DFT results

the scandium platinum silicide ScPt$_5$Si (space group P4/mmm) was studied in optB86b-vdW, where its density of states N(E) averaged over approximately E$_F$ ± 0.4 eV equals 0.349 states/eV per atom.
The (11-20) face of zirconium tantalum tungsten carbide ZrTa$_2$WC$_4$ (space group R3m) (4.7 Å film) was studied in HSE03 (remark: doubtful: it includes the strain energy of another functional's geometry), where its γ$_{surf}$ equals 3.40 J/m^2.
Al1 Fe2 Hf2 In1 Ir1 Rh1 (space group I2$_1$2$_1$2$_1$) was studied in GGA-PBEsol, where its density of states N(E) averaged over approximately E$_F$ ± 0.4 eV equals 0.354 states/eV per atom and its mixing energy relative to Hf$_2$Fe$_2$IrRhAl$_2$ and Hf$_2$Fe$_2$IrRhIn$_2$ in the P-4m2 structure equals 2.805 meV/atom.
Within rVV10, Nb4Ru (space group C2/m) is found to have a density of states N(E) averaged over approximately E$_F$ ± 0.4 eV of 0.692 states/eV per atom.
S-site Cl in zirconium sulfide Zr$_2$S (space group P-3m1) (1 in 9) was studied in r²SCAN (remark: doubtful), where its substitutional energy equals 1.89 eV.
Within TM, a neutral O vacancy (next to 1 Hf and 2 Mo) in hafnium molybdenum oxide HfMoO$_4$ (space group Cmmm) (24-atom cell) is found to have a density of states N(E) averaged over approximately E$_F$ ± 0.4 eV of 0.324 states/eV per atom, a net μ$_{spin}$ per cell of 8 μ_B and a highest spin moment of any atom of 1.689 μ_B.
Within WC, Al1 Mg2 Na1 S2 Se2 (space group Fmm2) is found to have a calculated band-gap energy of 2.71 eV.
Bi-site Si in B1 Bi2 Sc4 (space group I4/mmm) (1 in 10) was studied in r²SCAN, where its density of states N(E) averaged over approximately E$_F$ ± 0.4 eV equals 0.557 states/eV per atom.
Cd substituting for Al (site 1 of 2) in GaAl3As4 (space group I-42m) (1 in 12) was studied in HSE, where its calculated largest energy gap near the Fermi level equals 1.602 eV, its calculated energy separation between the highest filled and lowest empty states equals 0.000 eV, its net μ$_{spin}$ per cell equals 1 μ_B and its highest spin moment of any atom equals 0.106 μ_B. Experiment gives undoped Ga0.25Al0.75As (alloy, F-43m) a band gap of 2.0 eV (300 K, indirect, Schottky barrier photoresponse).
Within r²SCAN, the thallium iron sulfide TlFeS$_2$ (space group C2/m) (remark: not the ground state; doubtful) is found to have a density of states N(E) averaged over approximately E$_F$ ± 0.2 eV of 0.650 states/eV per atom.
Within LDA, the (010) Mg2 Pb2 Se3 Te1 surface (space group P1) (4.2 Å film) is found to have an ionisation energy of 5.38 eV.
A neutral Si vacancy in YCuSi (space group P-6m2) (36-atom cell, from the pure elements) was studied in BEEF-vdW (remark: doubtful: it includes the strain energy of another functional's geometry), where its E$_f$ equals 2.11 eV.
Within HISS, C-site Ge (next to 6 Cr) in tantalum chromium gallium carbide TaCrGaC (space group P-3m1) (1 in 8) is found to have a spin polarisation near the Fermi level of 11.13 %, a net μ$_{spin}$ per cell of 24.15 μ_B and a highest spin moment of any atom of 3.099 μ_B.
Within LDA, Mo-site Ta (site 3 of 3) in Mo3 Se4 Te4 W1 (space group Pmm2) (1 in 6) (remark: doubtful: it includes the strain energy of another functional's geometry) is found to have a substitutional energy of -0.05 eV.
Within SCAN0, Pb10TeSSe8 (space group P-1) (remark: doubtful: it includes the strain energy of another functional's geometry) is found to have a mixing energy relative to Pb$_5$SSe$_4$ and Pb$_5$TeSe$_4$ in the C2/m structure of 3.430 meV/atom.
Within TM, Ti2Ag3AuGa2 (space group P4mm) is found to have a total magnetic moment per atom of 0.24 Bohr magnetons per atom.
the barium gallium silicide BaGa$_2$Si$_2$ (space group Cmcm) was studied in BEEF-vdW (remark: doubtful: it includes the strain energy of another functional's geometry), where its heat of formation equals -0.31 eV per atom.
Within r²SCAN, a neutral Ge-on-Zn antisite (site 3 of 3) in iridium zinc germanide Ir$_6$Zn$_5$Ge (space group Cmmm) (36-atom cell) is found to have a density of states N(E) averaged over approximately E$_F$ ± 0.4 eV of 0.299 states/eV per atom.
the (11-20) intermetallic Ba$_4$PdCuZn$_2$ surface (space group P-6m2) (8.9 Å film) was studied in PET-OMat-S (machine-learned potential), where its γ$_{surf}$ equals 0.35 J/m^2.
Within SevenNet-0 (machine-learned potential), neutral H in an interstitial position in rutile iridium oxide (24-atom cell, Ir-rich) is found to have an E$_f$ of -0.39 eV.
Within GGA-PBEsol, Se-site Cl (site 1 of 3) in Cd2 Hg2 S1 Se3 (space group Pm) (1 in 12) is found to have a substitutional energy of -0.10 eV.
A neutral Mn-on-Ge antisite in manganese nickel germanide Mn$_2$NiGe (space group P4/mmm) (32-atom cell, from the pure elements) was studied in r²SCAN, where its E$_f$ equals 0.92 eV.
the thallium gold oxide TlAu$_3$O$_6$ (space group C2/m) was studied in MS-B86bl, where its calculated band-gap energy equals 1.37 eV.
Within LDA, a film, in (001) orientation, of intermetallic Au$_2$Ga$_5$ (about 10 Å thick (on the ordered crystal's own axes)) is found to have a density of states N(E) averaged over approximately E$_F$ ± 0.2 eV of 0.326 states/eV per atom.
Within GGA-PBEsol, the hafnium titanium aluminum nitride HfTi$_2$AlN (space group Cmcm) is found to have a Θ$_D$ (elastic) of 528.7 K.
Sc2SiSe (space group Cmcm) was studied in r²SCAN, where its heat of formation equals -1.39 eV per atom.
A neutral Sn vacancy (site 1 of 2) in tin silicide SnSi$_6$ (space group Cm) (42-atom cell, Sn-rich) was studied in vdW-DF2 (remark: doubtful: it includes the strain energy of another functional's geometry), where its E$_f$ equals 0.49 eV.
Hf substituting for Ta (site 1 of 4) in Ta8Nb2C5 (space group P-1) (1 in 16) was studied in GGA-PBEsol, where its density of states N(E) averaged over approximately E$_F$ ± 0.4 eV equals 0.366 states/eV per atom.
Within GGA-PBEsol, a neutral Y vacancy (site 2 of 3) in intermetallic Y$_5$Ir$_2$Pb (space group Fmmm) (32-atom cell, from the pure elements) is found to have an E$_f$ of 2.49 eV.
The (10-10) face of lanthanum nickel silicide LaNi$_3$Si$_2$ (space group P6$_3$/mmc) (10.2 Å film) was studied in r²SCAN, where its density of states N(E) averaged over approximately E$_F$ ± 0.2 eV equals 0.618 states/eV per atom.
Within r2SCAN+D3(BJ)-ATM, a neutral N vacancy (site 2 of 2) in scandium indium nitride ScInN$_2$ (space group Pmc2$_1$) (32-atom cell) is found to have a net μ$_{spin}$ per cell of 0.999 μ_B and a highest spin moment of any atom of 0.071 μ_B.
Within GGA-PBEsol, Bi-site Pb in At1 Bi2 Lu1 O4 (space group P4/mmm) (1 in 8) (remark: doubtful) is found to have a net μ$_{spin}$ per cell of 0.333 μ_B and a highest spin moment of any atom of 0.081 μ_B.